crystal  system  method  highest occupied level relative to vacuum on the atom side [eV]  energy of the lowest unoccupied state referenced to the atom-side vacuum level [eV]
isolated Ru atom on substrate-free 1H-MoTe2 single layer with a through-thickness Te divacancy, one Te atom missing from each face at the same lateral site  adsorption configuration, supercell of 61 atoms excluding the adatom  HSE06+rVV10 on r2SCAN+rVV10 geometries  -5.28  -4.17